DFT results

* C$_{4}$HP$_{5}$ in P2$_{1}$/c, #14: rVV10 volume per atom 18 Å3/atom
* Cd$_{3}$ZnS$_{2}$Te$_{2}$ in R3m, #160, biaxially strained by -0.5% in the (0001) plane: optB88-vdW volume per atom 29 Å3/atom
* PtPd$_{15}$ in P-6m2, #187: SevenNet-l3i5 (machine-learned potential) volume per atom 15 Å3/atom
* Ga$_{2}$TeSe$_{4}$ in I4/m, #87, uniaxial [001] strain of +1%: SCAN+rVV10 volume per atom 26 Å3/atom